Calculated properties

Within r2SCAN, interstitial H near the interface of amorphous ZrO2 on amorphous Al2O3 (4.7 Å into the amorphous Al2O3 from interface 2, bonded to 1 O at charge +1, bonded to 2 Al at charge -1) (remark: one site in one model; one charge is only metastable; its depth differs with its charge; the same calculation in HSE06 missed its lab check) is found to have a transition level above valence band of amorphous ZrO2 (+1/0) of 4.54 eV.